Simulation summary

G0W0@ωB97X-D3(BJ)//ωB97X-D3(BJ) predicts that gaseous IrCl4 (name: iridium tetrachloride) (remark: not checked against measurements) has an ionisation energy of occupied level 7, counted from the highest, degenerate levels grouped of 12.1 eV, an ionisation energy of occupied level 8, counted from the highest, degenerate levels grouped of 12.3 eV, an ionisation energy of occupied level 9, counted from the highest, degenerate levels grouped of 12.4 eV, an ionisation energy of occupied level 10, counted from the highest, degenerate levels grouped of 13.1 eV, an ionisation energy of occupied level 11, counted from the highest, degenerate levels grouped of 13.2 eV and an ionisation energy of occupied level 12, counted from the highest, degenerate levels grouped of 13.5 eV. r2SCAN+rVV10 gives a single Ru atom adsorbed on the Pt(111) surface at 1/4 ML C coverage (remark: this method missed its lab check on metal adatoms; the program warned about an electronic state; the added element's arrangement is assumed) an adsorption energy referenced to the isolated gas-phase atom (negative if bound) of -5.385 eV. ωB97M-V//ωB97X-D3(BJ) gives the entrance-channel complex of the gas-phase Al(CH3)2Cl + SiH2I2 → Al(CH3)2I + SiH2ClI exchange reaction (multiplicity = 1) (remark: not checked against measurements) an enthalpy relative to the separated reactants at 298 K of -31.9 kJ mol⁻¹. r2SCAN predicts that an O atom (bonded to 1 In and 2 Ga; 3.39 Å from the defect) at an O vacancy holding one H (charge -1; as H on metal; the missing O was bonded to 1 In and 2 Ga; nearest metals Ga at 1.7 Å, In at 1.8 Å, Ga at 2.1 Å, Ga at 3.0 Å and Ga at 3.5 Å) in amorphous In-Ga-Zn oxide (In:Ga:Zn = 2:3:1) (remark: such values missed their lab check; a learned potential made the glass; the structure isn't a minimum in HSE06; metals trap two of the electrons, and in HSE06 such forms are almost never as stable as charge +1; includes a lasting rearrangement of the glass) has a C_Q(¹⁷O) of 5.03 MHz and an EFG asymmetry parameter η of 0.36. rev-vdW-DF2 predicts that the band of the skeletal bend at C bonded to three C and Ru (mixed with the skeletal bend at CH2 bonded to two C; the highest in wavenumber of 4 such; one mode per cell) at the reacting site after the step Ru(EtCp)2 → C14H17Ru* + H* (Ru(EtCp)2 dissociates at a C-H bond of an ethyl's CH3) on Ir(111), with a quarter layer of O in fcc hollows (2×2) (1.0 nm² cell) (remark: such values missed their lab check in r2SCAN+rVV10; the product may have lower forms) has a harmonic normal-mode frequency of 713 cm⁻¹. r2SCAN on r2SCAN+rVV10 geometries gives a surface Cu atom (bonded to 2 O, and to Cl of the adsorbate; 0.5 Å below the adsorbate-free surface's top heavy atom) beside reacted Si2Cl6 (split into Cl4Si2 (on Cu and O) and 2 × Cl (on Cu)) on clean Cu2O(111) surface (coverage 0.81 × 10¹⁴ cm⁻²) (remark: another termination may be more stable; the surface is metastable, as it has a lower form; other products may be lower; less sure, as electrons probably drifted into a level that the hole pulls down) a Cu Bader charge (core-hole state, incl. hole charge) of 1.21 e. r2SCAN+rVV10 on rev-vdW-DF2 geometries predicts that an ordered monolayer of the amine C4H11N (R-NH2 → RNH2*, R = butyl) on pristine MgO(100) (grafting density 4.55 molecules/nm², 2 per simulation cell) (remark: this kind of calculation missed its lab check; such changes were mostly too negative) has a coating-induced vacuum level shift without band bending of -1.54 eV. r2SCAN gives V_O+N near the SiO2/4H-SiC polar-face interfaces (0.9 Å inside the amorphous SiO2 layer from interface 1, which it forms with the Si face ((0001)) of 4H-SiC) (remark: one site in one model; its rebonding leaves an atom further out short of a bond; not checked against measurements) a binding energy with respect to atomic N (positive = exothermic binding), q = +1 → +1 of 5.21 eV. r2SCAN+rVV10 predicts that monoclinic Hf0.5Zr0.5O2, space group P21/c, with Y on 12.5% and W on 6.25% of cation sites (zero stress, one Hf13Zr13Y4W2O64 special quasirandom structure (SQS)) (remark: not checked against measurements) has an energy referenced to the polar Pca21 structure of -29.7 meV per formula unit. HSE06 on r2SCAN geometries gives an ordered alloy with Mn on 1 of 8 Ga sites in GaAs (gallium monoarsenide) [F-43m, No. 216] (Ga7MnAs8 (F-43m), uncharged cell, pure shear stress on (111) along [11-2], other stresses zero) (remark: on a coarse k-mesh that may miss the band edges) an E_g at the highest stress reached in r2SCAN (highest filled to lowest empty state, 0 if the impurity supplies carriers) of 0.00 eV. r2SCAN gives the C(N)–Al(B) complex in h-boron nitride (at the measured lattice, charge +1, atom: B with 2 N at 1.42 to 1.45 Å and 1 C at 1.50 Å, 1.5 Å from the defect) a ground-state q_Bader(B) of 2.14 e and a Bader charge difference Δq of B (defective minus pristine crystal) of -0.08 e. HSE06 gives P on Ge's site next to Y on Ge's site in alpha-quartz GeO2 [P3121] (charge +1, spin 1/2, about C1 symmetry, nucleus: O with 1 Ge at 1.71 Å and 1 Y at 2.06 Å, 2.87 Å from the atom with the most spin) (remark: a lower, rearranged state exists) an integrated p spin density inside the atomic PAW sphere of 0.039 electrons.